Calculated properties

* Ca<sub>7</sub>CuPt<sub>2</sub>O<sub>12</sub> [C2], at 600 K: r2SCAN median mean free path Λ of thermal energy carriers 9.6 nm, median speed of heat-carrying phonons 3.1 km s⁻¹, median lifetime of heat-carrying phonons 2.4 ps
* RbSmO<sub>2</sub> [R-3m], holes: HSE06 Seebeck coefficient α for a doping density of 1e+18/cm³ at 300 K 782 μV/K, Seebeck coefficient α for a doping density of 1e+19/cm³ at 300 K 584 μV/K, Seebeck coefficient α for a doping density of 1e+20/cm³ at 300 K 387 μV/K, Seebeck coefficient α for a doping density of 1e+21/cm³ at 300 K 201 μV/K
* Cu<sub>2</sub>AlBS<sub>4</sub> [I-4]: r2SCAN (remark: without LO-TO splitting) highest Γ-point phonon frequency 604 cm⁻¹
* Ni<sub>3</sub>P<sub>2</sub>Se<sub>8</sub> [P-3m1], at 300 K: r2SCAN+rVV10 cutoff frequency for 50% of the phonon heat transport in 100 nm grains 32 cm⁻¹, cutoff frequency for 90% of the phonon heat transport in 100 nm grains 123 cm⁻¹